{"compound": "tetragonal Sr₂CaPd₂", "space_group": "#127", "method": "r2SCAN", "g(E_F) [per eV per atom]": 0.25}